Task: estimate the r2SCAN+rVV10 with HSE06 band edges result for substitutional F on the S site (F_S) in Cs1 K1 S3 Zr1 in C2/c, #15 (site 4e at 0 0.79 0.25) (remark: further charges may be stable).
Answer: emission width at 300 K (hole capture at charge 0) 0.44 eV

Task: estimate the r2SCAN result for the (131) facet of Hf2 N6 Sc1 Zr3 in C2/m, #12 (Hf2 N6 Sc1 Zr3 termination above Hf2 N6 Sc1 Zr3).
Answer: surface energy 1.62 J/m²